PBE0@PBE run on NbOBrI, two-dimensional crystal, biaxial strain ε_∥ = +1.5% finished: ionization energy = 6.18 eV
PBE run on SnGeSe2, two-dimensional crystal (remark: doubtful) finished: ionization energy = 4.46 eV
PBE run on MoSe2 (molybdenum diselenide), two-dimensional crystal finished: ionization energy = 5.35 eV
PBE run on Bi3SbTe6, two-dimensional crystal, uniaxial strain ε_xx = +1.2%, x ∥ shortest lattice vector finished: ionization energy = 5.30 eV
HSE06@PBE run on BiP (bismuth phosphide), two-dimensional crystal (remark: doubtful: the step to a band edge, which was taken from another method's bands, may not hold here) finished: ionization energy = 3.85 eV
LAK run on HgZnCl4, two-dimensional crystal, cell parameters taken from HgZnBr4 finished: ionization energy = 8.04 eV
revPBE+D3(BJ) run on BiSbTe3, sheet finished: ionization energy = 4.81 eV
LDA run on WO2 (tungsten dioxide), two-dimensional crystal finished: ionization energy = 6.67 eV
r²SCAN run on GeBi2S2Te2, two-dimensional crystal, ε_yy = +3.2%, other strain components zero, y in-plane and ⊥ shortest lattice vector (remark: doubtful) finished: ionization energy = 5.79 eV
PBE run on WTiMoS6, two-dimensional crystal, uniaxially strained in-plane by +0.5%, normal to a shortest lattice vector finished: ionization energy = 6.11 eV
PBEsol run on SnGeSb4Te8, sheet finished: ionization energy = 4.66 eV
HSE06@PBE run on InGaSe2, two-dimensional crystal (remark: doubtful) finished: ionization energy = 6.32 eV
HSE06@PBE run on CdSn3O4, two-dimensional crystal, cell parameters taken from PbSn3O4 (remark: doubtful) finished: ionization energy = 5.08 eV
PBEsol run on WMoSe4, sheet, +1.6% uniaxial strain along a shortest lattice vector finished: ionization energy = 5.28 eV
LDA run on GeSe (germanium selenide), two-dimensional crystal, biaxial strain ε_∥ = -1.5% finished: ionization energy = 4.25 eV
r²SCAN run on SnZrSSe3, two-dimensional crystal finished: ionization energy = 6.26 eV
r²SCAN run on GeTe, sheet finished: ionization energy = 4.30 eV
PBEsol run on In2GaAlSe6, two-dimensional crystal finished: ionization energy = 5.41 eV
r²SCAN run on Tl2S (thallium(I) sulfide), two-dimensional crystal finished: ionization energy = 4.77 eV
PBE run on MoSSe, sheet (remark: doubtful) finished: ionization energy = 5.25 eV
HSE06@PBE run on Al4TeSSe2, two-dimensional crystal (remark: doubtful) finished: ionization energy = 5.85 eV
revPBE run on MoSeTe, sheet (remark: doubtful) finished: ionization energy = 5.41 eV
LDA run on Pb2SSe, two-dimensional crystal, biaxial strain ε_∥ = +0.5% finished: ionization energy = 4.59 eV
PBEsol run on ZnSnBr6, two-dimensional crystal finished: ionization energy = 7.07 eV
r2SCAN+D3(BJ) run on BAs (boron arsenide), two-dimensional crystal finished: ionization energy = 5.08 eV
PBEsol run on MoTe2, sheet finished: ionization energy = 4.89 eV
HSE06 run on HfZrS4, two-dimensional crystal finished: ionization energy = 6.98 eV
PBE+D3(BJ) run on Bi2S3 (bismuth sulfide), two-dimensional crystal finished: ionization energy = 6.65 eV
r²SCAN run on Pb2NBr, two-dimensional crystal finished: ionization energy = 5.99 eV
PBEsol run on SnSSe, sheet (remark: doubtful) finished: ionization energy = 6.31 eV
PBE run on Mo2S3Se, two-dimensional crystal, uniaxially strained by +1.5% along a shortest lattice vector, transverse dimensions unchanged (remark: doubtful) finished: ionization energy = 5.51 eV
PBEsol run on MnBr2 (manganese(II) bromide), two-dimensional crystal, biaxial strain ε_∥ = +1% finished: ionization energy = 5.82 eV